Simulation summary

A surface Al atom (bonded to 5 O, and to N of the adsorbate; 1.9 Å below the adsorbate-free surface's top heavy atom) beside intact adsorbed HNEtMe on amorphous Al2O3 with 7.2 OH groups/nm² (adsorbed at an areal density of 0.90/nm²) was studied in r2SCAN on r2SCAN+rVV10 geometries (remark: one small patch, and a learned potential made the glass; the surface is metastable, as it has a lower form), where its atoms-in-molecules (AIM) charge on Al in the ground state equals 2.51 e and its Al Bader charge (core-hole state, incl. hole charge) equals 2.93 e. Within r2SCAN, S_N in 2H-aluminum nitride (charge +1, atom: Al with 3 N at 1.85 Å and 1 S at 2.26 Å, 2.3 Å from the defect) is found to have a QTAIM atomic charge of Al in the ground state of 2.39 e and a defect-induced change in the Bader charge on aluminum of -0.01 e.